DFT results

Formula  Symmetry  System  Functional  Result
MnP2O7  C2/m  -  r²SCAN+U  density 2.56 g cm⁻³; energy relative to competing phases 87 meV/atom
Ag2Hf(BO3)2  C2/m  -  r²SCAN+rVV10  density 6.63 g cm⁻³; energy relative to competing phases 51 meV/atom; atomisation energy per atom 6.13 eV per atom
Gd2Zn6Ge3  P-62m  -  PBE  density 7.53 g cm⁻³; energy relative to competing phases -15 meV/atom; atomisation energy per atom 2.69 eV per atom; Fermi-level density of states 0.20 per eV per atom
TaFeB  P-62m  spin-restricted  r2SCAN  density 12.74 g cm⁻³; atomisation energy per atom 6.77 eV per atom; Fermi-level density of states 0.60 per eV per atom